{"compound": "amorphous In-Ga-Zn oxide (In:Ga:Zn = 3:1:1)", "system": "42 In atoms, defect-free, quenched sample 8", "method": "r²SCAN with semicore states", "remark": "such values missed their lab check, which had only other elements; a learned potential made the glass", "mean size of the quadrupole coupling C_Q of ¹¹⁵In (over all) [MHz]": 212, "mean size of the quadrupole coupling C_Q of ¹¹⁵In (over the 21 bonded to 5 O) [MHz]": 224, "mean size of the quadrupole coupling C_Q of ¹¹⁵In (over the 19 bonded to 6 O) [MHz]": 207}